DFT results

HSE06 run on Mo2RuNi in I4/mmm, #139 finished: computed band gap = 0.00 eV
evGW0@r2SCAN run on ZnGaAlO4 in Imma, #74 finished: computed band gap = 5.89 eV
HSE06 run on (010) Sr3Mg2Au3Sn surface in Amm2, #38, 13.5 Å thin film finished: computed band gap = 0.00 eV
HSE12 run on Ti2Rh3 in I4/mmm finished: computed band gap = 0.00 eV
PBEsol+DMFT run on (110) Hf3TaMn4 surface in P4/mmm, #123, 6.6 Å thin film finished: computed band gap = 0.00 eV
HISS run on Nb5Ga3, (101)-cut slab, thickness ≈ 11 Å, Hf substituted for the outermost Nb finished: computed band gap = 0.00 eV
r2SCAN+rVV10 run on (11-20) NaScS2 surface in R-3m, #166, 7.4 Å thin film finished: computed band gap = 2.41 eV
HISS run on germanium monoxide (GeO) in Pmn21, #31, nanosheet, 4 monolayers finished: computed band gap = 2.35 eV
evGW0@PBEsol run on Cs2SrSn2S4 in C2/m finished: computed band gap = 1.86 eV
LDA run on alpha-cristobalite germanium dioxide in P41212, #92 finished: computed band gap = 3.64 eV; vs experiment: GeO2 (rutile, P42/mnm): band gap 4.68 eV
PBEsol run on Cr2Ta2C3 in C2/m, #12 finished: computed band gap = 0.00 eV
N12-SX run on (100) Ag2TeI4 surface in I4/m, #87, 16.0 Å thin film finished: computed band gap = 2.00 eV
HSE06 run on Ga2Al3P4As in Imm2, (010) surface, 5.8 Å film finished: computed band gap = 1.09 eV
LDA run on ordered Mg0.4Zn0.6S in Imm2, #44 finished: computed band gap = 2.12 eV
HSE03 run on PtGeTe in Pca21, (010) surface, 12.6 Å film (remark: doubtful: the gap is so narrow that the bands may be crossed or inverted) finished: computed band gap = 0.14 eV
r2SCAN+D3(BJ) run on (11-20) MgScCu2Ga2 surface in P-3m1, #164, 10.6 Å thin film finished: computed band gap = 0.00 eV
HSE06 run on TiVO4 in P21/m, (010) surface, 9.2 Å film finished: computed band gap = 2.41 eV
r2SCAN+SOC run on LaPdZn2Si in Imm2, (100) surface, 8.5 Å film finished: computed band gap = 0.00 eV
HSE12s run on (110) MgAuBiTe3 surface in P21/m, #11, 7.8 Å thin film finished: computed band gap = 1.48 eV
r²SCAN run on (110) Nb3Au2 surface in I4/mmm, #139, 4.8 Å thin film finished: computed band gap = 0.00 eV
HSE06 run on Cs2LiFeCl6 in Fm-3m, #225 (remark: not the ground state) finished: computed band gap = 2.99 eV
HSE12 run on HfSnTaSe6 in R3, #146 finished: computed band gap = 0.00 eV
HSE06 run on (100) RbNa2NiO2 surface in I4/mmm, #139, 6.9 Å thin film finished: computed band gap = 1.59 eV
TM run on MgZrSn, (001)-cut slab, ≈8-Å-thick layer, indices in the ordered crystal's lattice basis finished: computed band gap = 0.00 eV